DFT results

W2N (space group I41/amd), free-standing 0.93 nm diameter [100] nanowire, 24 atoms per repeat, as W16N8, 300 K, current along the wire, by projection on atomic spheres / r²SCAN / share of the ballistic conductance (on the undercoordinated atoms) 36.0 %
NiSi (space group Pnma), freestanding 1.11 nm (001) film, 16 atomic layers, both faces Si-terminated and cut 0.59 Å above the next Ni layer, with 5.9 H atoms/nm² adsorbed in an ordered layer on the top face, 300 K, current along [010], by projection on atomic spheres / r²SCAN / share of the ballistic conductance (layer 6 from the top, Ni) 8.6 % / share of the ballistic conductance (layer 7 from the top, Ni) 9.0 % / share of the ballistic conductance (layer 8 from the top, Si) 2.2 % / share of the ballistic conductance (layer 9 from the top, Si) 2.1 % / share of the ballistic conductance (layer 10 from the top, Ni) 9.4 % / share of the ballistic conductance (layer 11 from the top, Ni) 9.2 %